Crystal	System	Method	Remark	Result
O-vacancy defect near the interface of an amorphous La2O3 film on amorphous SiO2	within non-crystalline SiO2, 6.0 Å from interface no. 1	HSE	one site in one model; a metastable level; this method missed its lab check	transition level above valence band of amorphous La2O3 (+2/+1) 0.67 eV; transition level above valence band of amorphous La2O3 (-1/-2) 4.32 eV
O-vacancy defect near the interface of an amorphous La2O3 film on amorphous HfO2	layer: amorphous La2O3, distance from interface 2: 4.5 Å, bonded atoms: 4 La	r²SCAN	one site in one model; the glass itself may hold the carrier; a lower electronic state wasn't relaxed; the same calculation in HSE06 missed its lab check	transition level above valence band of amorphous La2O3 (+1/0) 3.40 eV